Calculations on the (11-20) surface of InGa3P3As (R3m) (7.9 Å film) with r2SCAN meta-GGA yield a VBM depth below vacuum of 5.46 eV. With DFT (PBEsol), we obtain for a (11-20) slab of CdGa4SSb4 (R3m) (4.3 Å film) a VBM depth below vacuum of 4.97 eV. Calculations on a (10-10) slab of CuMgP (P63mc) (6.8 Å film) with r2SCAN+rVV10 yield a VBM depth below vacuum of 4.55 eV. Calculations on the (001) surface of BaTiO3 (P21/m) (18.9 Å film) with HISS yield a VBM depth below vacuum of 6.78 eV. Calculations on a free-standing 2D crystal of BiScTe3 (R3m) (2 layers) with SOGGA (remark: doubtful) yield a VBM depth below vacuum of 5.77 eV. Calculations on a free-standing 2D crystal of ordered W0.5Mo0.5S0.5Se1.5 with DFT (PBEsol) (remark: doubtful) yield a VBM depth below vacuum of 5.54 eV. Calculations on a (11-20) slab of ordered Mg0.5Cd0.5Se0.75Te0.25 (R3m) (6.5 Å film) with r2SCAN meta-GGA yield a VBM depth below vacuum of 5.82 eV. Calculations on a (1 0 0) slab of orthorhombic beryllium silicon nitride (Pna21) (10.0 Å film) with BEEF-vdW yield a VBM depth below vacuum of 5.99 eV. With r2SCAN+D3(BJ), we obtain for a free-standing 2D crystal of Bi4Sb2SeTe8 (Cm) (2 layers) (remark: doubtful) a VBM depth below vacuum of 5.28 eV. With HISS, we obtain for Te substituting for Se in a sheet of MgPSe3 (1 in 24) a VBM depth below vacuum of 6.80 eV. Calculations on a (0 0 1) slab of ordered PbS0.2Se0.8 (I4/m) (12.1 Å film) with r2SCAN meta-GGA yield a VBM depth below vacuum of 4.63 eV. Calculations on a (11-20) slab of sodium peroxide (P63/mmc) (9.2 Å film) with r2SCAN+D4 yield a VBM depth below vacuum of 3.38 eV. With DFT-LDA, we obtain for a sheet of LuH2Br a VBM depth below vacuum of 4.70 eV. Calculations on a (1 0 0) slab of ordered Ge0.25Si0.75 (P-4m2) (5.8 Å film, hydrogen-capped) with HSE06 hybrid DFT yield a VBM depth below vacuum of 5.13 eV. Calculations on the (110) surface of YScIn2N4 (P4mm) (9.4 Å film) with r2SCAN meta-GGA yield a VBM depth below vacuum of 3.94 eV. Calculations on a free-standing 2D crystal of silicon monotelluride (Cmc21) (3 layers) with r2SCAN+D3(BJ) yield a VBM depth below vacuum of 4.65 eV. Calculations on a (11-20) slab of In5N3P2 (R3m) (7.5 Å film) with DFT-LDA yield a VBM depth below vacuum of 5.44 eV. Calculations on a (1 0 0) slab of ordered In0.5Ga0.5As (P-4m2) (18.7 Å film) with HSE06 hybrid DFT yield a VBM depth below vacuum of 5.18 eV. With HSE06 hybrid DFT, we obtain for the (110) surface of MgHN (Ama2) (8.8 Å film) a VBM depth below vacuum of 5.29 eV. With PBEsol+D3(BJ), we obtain for a (11-20) slab of AsO6SbSr (P312) (7.7 Å film) a VBM depth below vacuum of 7.06 eV. With HSE06 hybrid DFT, we obtain for a sheet of SnZnSeTe (P63mc) (2 layers) (remark: doubtful) a VBM depth below vacuum of 6.37 eV. With r2SCAN meta-GGA, we obtain for a (1 0 0) slab of LiO4RbW (I-4) (11.5 Å film) a VBM depth below vacuum of 7.03 eV. Calculations on a sheet of ZrSn2S2Se4 (Cm) (2 layers) with r2SCAN+D3(BJ) (remark: doubtful) yield a VBM depth below vacuum of 6.38 eV. Calculations on the (10-10) surface of In5AlAs6 (P31m) (6.4 Å film) with DFT (PBEsol) yield a VBM depth below vacuum of 5.20 eV. With DFT (PBEsol), we obtain for a (0 0 1) slab of gadolinium chromite (Pnma) (10.5 Å film) (remark: not the ground state) a VBM depth below vacuum of 3.80 eV. Calculations on the (001) surface of BaNiSi (Cmce) (3.8 Å film) with r2SCAN+rVV10 yield a VBM depth below vacuum of 4.39 eV. Calculations on a (1 0 0) slab of Cs2H4Pd (P42/mnm) (9.2 Å film) with BEEF-vdW yield a VBM depth below vacuum of 4.30 eV. Calculations on a (110) film of HgZnS2 (about 8 Å thick (on the ordered crystal's own axes)) with DFT (PBEsol) yield a VBM depth below vacuum of 5.85 eV. Calculations on the (010) surface of Ag2SnSe3 (Fdd2) (19.2 Å film) with DFT-LDA yield a VBM depth below vacuum of 5.42 eV. Calculations on a sheet of GeP with rev-vdW-DF2 yield a VBM depth below vacuum of 6.08 eV. With DFT (PBEsol), we obtain for a (1 0 0) slab of AuHfN (I4/mmm) (3.9 Å film) a VBM depth below vacuum of 4.77 eV. Calculations on a (1 0 0) slab of BaNiO2 (Cmcm) (5.6 Å film) with DFT (PBEsol) yield a VBM depth below vacuum of 2.50 eV.